First-principles data

- RbCaH2F (P4/mmm): DFT (LDA) hole mass (harmonic mean over directions) 0.769 m_e
- ZnMoN2 (P63/mmc): PET-MAD-S 1.6+D3(BJ) (machine-learned potential) formation energy -0.5 eV per atom
- MgRuSi2O6 (C2/m, monoclinic): DFT-PBEsol hole mass (harmonic mean over directions) 2.212 m_e, shear modulus (Hill average) 54.69 GPa, Young's modulus (Hill average) 142.8 GPa, Poisson's ratio (Hill average) 0.305, longitudinal speed of sound in a polycrystal 6.657 km/s
- TiIr2Ga (I4/mmm, tetragonal): DFT-HSE06 formation energy -1.0 eV per atom